Simulation summary

Formula; Symmetry; Method; Remark; Result
orthorhombic ordered Hf₀.₅Zr₀.₅PdGe; Pmn2₁, #31; PET-OMat-S+D3(BJ) (machine-learned potential); -; "G_Hill 78.25 GPa; Young's modulus E in the Hill approximation 202.2 GPa; frequency of the highest optical mode at Γ in the computed cell 257.0 cm⁻¹; ΔH_mix relative to ZrPdGe (Pnma) and HfPdGe (Pnma) -0.441 meV atom⁻¹; VRH Poisson's ratio 0.292; longitudinal wave speed cL in a polycrystal 5.051 km/s"
rhombohedral GaNiMgSr; R3m, #160; SevenNet-l3i5 (machine-learned potential); -; "G_Hill 20.36 GPa; Young's modulus E in the Hill approximation 53.30 GPa; elastic stiffness constant C11 103.5 GPa; elastic stiffness constant C12 42.65 GPa; elastic stiffness constant C13 27.29 GPa; elastic stiffness constant C33 50.77 GPa"
orthorhombic Pb₄CaS₅; Immm, #71; PET-OMat-S (machine-learned potential); -; "G_Hill 28.26 GPa; Young's modulus E in the Hill approximation 72.11 GPa; VRH Poisson's ratio 0.276; longitudinal wave speed cL in a polycrystal 3.758 km/s; polycrystalline transverse sound velocity 2.090 km/s; θD from the mean sound velocity 232.7 K"
tetragonal MnV₂GeN; I4/mcm, #140; SevenNet-0 (machine-learned potential); doubtful: it relaxed to a cell whose proportions differ from the given one's by over 8%; "G_Hill 48.26 GPa; Young's modulus E in the Hill approximation 135.7 GPa; frequency of the highest optical mode at Γ in the computed cell 622.1 cm⁻¹; VRH Poisson's ratio 0.406; longitudinal wave speed cL in a polycrystal 6.545 km/s; polycrystalline transverse sound velocity 2.603 km/s"
rhombohedral Mo₂Nb₂O₁₁; R3̄m, #166; rVV10; -; "G_Hill 26.57 GPa; Young's modulus E in the Hill approximation 67.51 GPa; elastic stiffness constant C11 145.2 GPa; elastic stiffness constant C12 68.28 GPa; elastic stiffness constant C13 28.46 GPa"
orthorhombic RuFe₅Ti₃Si₃; Imm2, #44; PET-OMat-S+D3(BJ) (machine-learned potential); -; "G_Hill 153.8 GPa; Young's modulus E in the Hill approximation 382.4 GPa; VRH Poisson's ratio 0.244; longitudinal wave speed cL in a polycrystal 7.865 km/s; polycrystalline transverse sound velocity 4.579 km/s; θD from the mean sound velocity 670.5 K"
monoclinic ordered Cu₂Zn₀.₅Hg₀.₅SnSe₃Te; Cm, #8; SevenNet-0 (machine-learned potential); -; "G_Hill 11.70 GPa; Young's modulus E in the Hill approximation 32.46 GPa; frequency of the highest optical mode at Γ in the computed cell 193.4 cm⁻¹; ΔH_mix relative to Cu₂HgSnSe₃Te (Cm) and Cu₂ZnSnSe₃Te (Cm) 2.187 meV atom⁻¹; VRH Poisson's ratio 0.387; longitudinal wave speed cL in a polycrystal 3.275 km/s"
orthorhombic Ir₃CoTi₂; Pmn2₁, #31; MACE-MPA-0 (machine-learned potential); -; "G_Hill 89.14 GPa; Young's modulus E in the Hill approximation 238.5 GPa; frequency of the highest optical mode at Γ in the computed cell 257.7 cm⁻¹; ΔH_mix relative to TiIr₂ (Pnma) and TiCo₂ (Pnma) -9.015 meV atom⁻¹; VRH Poisson's ratio 0.338; longitudinal wave speed cL in a polycrystal 5.043 km/s"
trigonal Sn₆Cu₅Au; P3̄m1, #164; SevenNet-0 (machine-learned potential); -; "G_Hill 15.99 GPa; Young's modulus E in the Hill approximation 44.86 GPa; elastic stiffness constant C11 92.63 GPa; elastic stiffness constant C12 76.70 GPa; elastic stiffness constant C13 59.92 GPa; elastic stiffness constant C33 110.8 GPa"
tetragonal Ni₂PtCo; I4̄m2, #119; EAM (force field); -; "G_Hill 62.83 GPa; Young's modulus E in the Hill approximation 170.7 GPa; elastic stiffness constant C11 243.0 GPa; elastic stiffness constant C12 177.9 GPa; elastic stiffness constant C13 179.3 GPa; elastic stiffness constant C33 251.0 GPa"
orthorhombic Pd₄Pt₅; Immm, #71; MACE-MPA-0 (machine-learned potential); -; "G_Hill 58.07 GPa; Young's modulus E in the Hill approximation 159.4 GPa; VRH Poisson's ratio 0.373; longitudinal wave speed cL in a polycrystal 4.147 km/s; polycrystalline transverse sound velocity 1.867 km/s; θD from the mean sound velocity 251.4 K"
Na6AsBi; P-6m2; PET-MAD-S 1.6 (machine-learned potential); -; "G_Hill 10.03 GPa; Young's modulus E in the Hill approximation 25.83 GPa; elastic stiffness constant C11 38.53 GPa; elastic stiffness constant C12 18.95 GPa; elastic stiffness constant C13 4.78 GPa; elastic stiffness constant C33 48.61 GPa"
TaMo6; I4/mmm; EAM (force field); -; "G_Hill 113.5 GPa; Young's modulus E in the Hill approximation 296.0 GPa; elastic stiffness constant C11 410.8 GPa; elastic stiffness constant C12 171.2 GPa; elastic stiffness constant C13 172.2 GPa; elastic stiffness constant C33 413.2 GPa"
monoclinic CuAuSr₂; P2₁/m, #11; PET-MAD-S 1.6 (machine-learned potential); -; "G_Hill 17.67 GPa; Young's modulus E in the Hill approximation 45.64 GPa; VRH Poisson's ratio 0.291; longitudinal wave speed cL in a polycrystal 3.088 km/s; polycrystalline transverse sound velocity 1.677 km/s; θD from the mean sound velocity 181.8 K"
BaPd2Ga; R-3m; SevenNet-0 (machine-learned potential); -; "G_Hill 19.37 GPa; Young's modulus E in the Hill approximation 52.21 GPa; elastic stiffness constant C11 95.32 GPa; elastic stiffness constant C12 55.03 GPa; elastic stiffness constant C13 35.28 GPa; elastic stiffness constant C33 80.47 GPa"
tetragonal Al₈Cu; I4/mmm, #139; EAM (force field); -; "G_Hill 37.54 GPa; Young's modulus E in the Hill approximation 100.7 GPa; elastic stiffness constant C11 163.1 GPa; elastic stiffness constant C12 57.48 GPa; elastic stiffness constant C13 92.61 GPa; elastic stiffness constant C33 139.2 GPa"